Within r2SCAN meta-GGA, a neutral lanthanum vacancy (20-fold site) in Al$_7$Ag$_2$La$_3$ (space group R$\bar{3}$m) (periodic cell with 48 atoms) is found to have an average outward movement of the atoms coordinating the defect site of -0.048 Å and a maximum atomic displacement in the host lattice of 0.219 Å. Hf substituting for Ta in TaSnSe2 (space group P63/mmc) (1 in 8) was studied in r2SCAN+rVV10, where its average DOS within approximately ±0.4 eV of the Fermi level equals 0.417 states/eV per atom. SnCaTeO$_6$ (space group P312) was studied in DFT (PBEsol), where its average electron effective mass equals 0.41 m_0. Within HISS, CoRhV$_6$ (space group Pm$\bar{3}$) is found to have an average DOS within approximately ±0.4 eV of the Fermi level of 0.460 states/eV per atom. Au$_5$Y$_3$ (space group P$\bar{6}$2m) was studied in PET-OMAD-S (machine-learned potential), where its incompressibility equals 102 GPa. Phosphorus at the silicon position (site 10 of 11) in Sn$_3$Si$_{11}$C$_2$ (space group P3m1) (dopant: P, 9.09%) was studied in vdW-DF3-opt1, where its average DOS within approximately ±0.4 eV of the Fermi level equals 0.214 states/eV per atom. Within DFT (PBEsol), the (10-10) surface of Y3CuAl3Ge2 (space group P-62m) (18.1 Å film) is found to have a γ$_{surf}$ of 1.3 J m-2. Beryllium at the germanium position (6-fold site) in γ-germanium nitride (1-in-12 replacement) was studied in HSE06 hybrid DFT, where its computed largest E$_g$ near the Fermi energy equals 3.151 eV and its computed energy separation between the highest filled and lowest empty states equals 3.151 eV. Within DFT (PBEsol), neutral silver on the gallium site (site 1 of 2) in Ga$_2$AgNaS$_4$ (space group I$\bar{4}$) (32-atom cell, μ$_i$ = μ$_i$(pure element)) is found to have a defect formation enthalpy ΔH$_f$ of 3.5 eV. Within MACE-MPA-0 (machine-learned potential), sulfur at the antimony position in Cu$_3$Y$_3$Sb$_4$ (space group I$\bar{4}$3d) (1-in-16 replacement) is found to have a ΔE$_{sub}$ of -0.2 eV. Within DFT (PBEsol), Co substituting for Tl in NaLa2TlTe4 (space group P2/m) (1 in 4) is found to have a net spin magnetisation per cell of 2 μB and a maximum site-projected spin moment of 1.643 μB. Pt7Ni4 (space group P-1) was studied in PBEsol+SOC, where its net magnetization equals 0.4 μB per atom. Within HSE06 hybrid DFT, Pd2Co8Ni (space group C2/m) (remark: doubtful: the cell isn't fully relaxed) is found to have a heat of formation of -0.2 eV per atom. AlTlSe$_2$ (space group I4/mcm) was studied in DFT (PBEsol), where its elastic constant C$_{44}$ equals 15.49 GPa, its Voigt-Reuss-Hill Poisson ratio ν$_{VRH}$ equals 0.284, its longitudinal wave velocity of the polycrystalline aggregate equals 2.970 km/s, its transverse sound velocity v$_t$ of the polycrystalline aggregate equals 1.631 km/s and its θ$_D$ from elastic constants equals 184.7 K. Within optPBE-vdW, Mn2PdNi3 (space group P2/m) is found to have an average DOS within approximately ±0.4 eV of the Fermi level of 0.997 states/eV per atom, a spin polarization near the Fermi level of 21.80 % and a maximum site-projected spin moment of 3.440 μB. Within AM05, calcium at the strontium position in ZnRh$_2$Sr$_3$ (space group R$\bar{3}$c) (1-in-12 replacement) is found to have an average DOS within approximately ±0.4 eV of the Fermi level of 0.458 states/eV per atom.